Calculated properties

1. CoPdSi [P4/nmm, No. 129]: revTPSS (remark: the magnetic order is undecided) magnetic moment per atom 0.06 μB per atom
2. Ti2GaN [P6_3/mmc, No. 194]: r2SCAN+rVV10 magnetic moment per atom 0.00 μB per atom
3. BeZnSn2As4 [I-4, No. 82]: HSE06 computed energy gap 1.15 eV
4. Ag3BiTe4 [P-1]: r2SCAN+rVV10 crystallographic density D_x 7.93 g/cm³, energy above the lowest-energy combination of other phases 36 meV per atom, cohesion energy 2.85 eV/atom
5. MgGeAs2 [I-42d, No. 122], (110) face: PET-MAD, on structures that it relaxed and DFT didn't (remark: on (110), S next to Mg, H to As) dissociation barrier of adsorbed H2S (MLIP, on MLIP-relaxed structures) 0.19 eV, transition-state energy for H2S dissociation (MLIP energies and geometries) -0.79 eV, MLIP energy of adjacent coadsorbed H2S fragments (MLIP-relaxed structures) -0.80 eV
6. Ca2V2O7 [P-1, No. 2], (001) face: r²SCAN E_surf 0.56 J m⁻²
7. ordered CdTe0.5Se0.5 [P-4m2, No. 115], Na_Cd: the study of a defect (r2SCAN+rVV10, against HSE06's band edges, with one trapped carrier's self-interaction removed) E_f(defect) at E_F = (E_V + E_C)/2 for the most favorable chemical potentials 0.70 eV
8. LiAlS2 [Pna2_1, No. 33]: HSE06 computed energy gap 5.34 eV
9. Ge64F [P-43m, No. 215], no spin: r²SCAN computed energy gap 0.00 eV
10. K2Ni2TeO6 [C2/m, No. 12]: r2SCAN+U crystallographic density D_x 4.67 g/cm³, energy above the lowest-energy combination of other phases -36 meV per atom
11. (N3S4)(NO3) [P2_1/c, No. 14]: r2SCAN+rVV10 modulus of rigidity (G) 7 GPa, Young's modulus 19 GPa
12. MgZr(SO4)3 [R-3]: r2SCAN+rVV10 formation energy from the elements -2.13 eV/atom
13. Co2Al5 [P6_3/mmc, No. 194], (0001) face: RPBE energy of oxygen adsorption with the revised Perdew–Burke–Ernzerhof (RPBE) functional -1.60 eV, energy of nitrogen adsorption with the revised Perdew–Burke–Ernzerhof (RPBE) functional -0.54 eV, ΔE_N* − ΔE_O* (RPBE) 1.059 eV
14. ordered Cd0.5Zn0.5Te [I-42d, No. 122], carriers: holes: a thermal average over PBEsol's bands (fitted to HSE06's, with spin-orbit coupling) hole conductivity effective mass (HSE06 bands) 0.514 mₑ
15. Ta3Ga2N [P4_132, No. 213], (211) face: r²SCAN E_surf 2.11 J m⁻²
16. Y5Al3C4 [P4/mbm]: r²SCAN surface formation energy of the most favourable termination of the easiest face at the C-rich extreme 1.13 J m⁻², Φ (lowest-energy face, lowest-energy termination, C-rich limit) 3.07 eV
17. AgCd2AlTe4 [I-42m, No. 121]: HSE06 computed lowest direct bandgap 1.83 eV
18. Cd2GeSe4 [I-4, No. 82]: HSE06 V/N 27.4 Å^3/atom
19. PrRhI [P4/nmm]: r2SCAN+D4 V/N 29.2 Å^3/atom
20. K2NiF4-type Ca2GeO4 [I4/mmm, No. 139], Fe_Ge: the study of a defect (r2SCAN, against HSE06's band edges) E_f(defect) at E_F = (E_V + E_C)/2 for the most favorable chemical potentials -0.44 eV
21. ZrAuIn [F-43m, No. 216]: r2SCAN+rVV10 crystallographic density D_x 10.01 g/cm³, energy above the lowest-energy combination of other phases -53 meV per atom, cohesion energy 4.75 eV/atom
22. YSc2Si4 [Immm, No. 71]: r²SCAN modulus of rigidity (G) 69 GPa, Young's modulus 170 GPa
23. Rb2Pb2Te3 [C2/c, No. 15], (20-1) face: r2SCAN+rVV10 ionization potential 3.90 eV
24. Ag16Cd7TcSi8O32 [P1, No. 1]: HSEsol (remark: the magnetic order is undecided) largest atomic magnetic moment 1.81 μ_B, spontaneous magnetization 0.04 T
25. SiSe2 [Fdd2, No. 43]: r2SCAN+rVV10 magnetic moment per atom 0.00 μB per atom
26. Ca2VO3 [P-3m1], (10-12) surface: r2SCAN+U (remark: with the H2O split) H2O adsorption energy at a metal or metalloid cation site -1.07 eV, CO adsorption energy minus H2O adsorption energy on a metal/metalloid cation -0.09 eV
27. half-Heusler ZrNiBi, (110) face, no spin: r2SCAN+rVV10 electron work function 4.14 eV
28. Pr2Zn6Si3 [P-62m, No. 189]: r²SCAN V/N 18.2 Å^3/atom
29. BaTa2O6 [Pbam]: HSE06 high-frequency dielectric constant 4.23, wavenumber of the lowest optical phonon at the Γ point 48 cm^-1, highest optical phonon frequency for q → 0 including the nonanalytic term 864 cm^-1
30. calcite-type GaBO3: G0W0 with spin-orbit coupling computed energy gap 7.37 eV
31. SrMg2N2 [P-3m1, No. 164]: evGW0 from r2SCAN minimum vertical QP gap in eigenvalue-only self-consistent GW with fixed W (evGW0) 3.47 eV
32. Ca2CuO3 [Immm, No. 71]: r2SCAN+rVV10 computed lowest direct bandgap 1.35 eV